Computed values

compound  space group  theory  formation energy [eV/atom]
tetragonal iron(II) tantalate  P4₂/mnm  r2SCAN+U  -2.9
rhombohedral B1 C4  R-3m  DFT (PBE)  0.3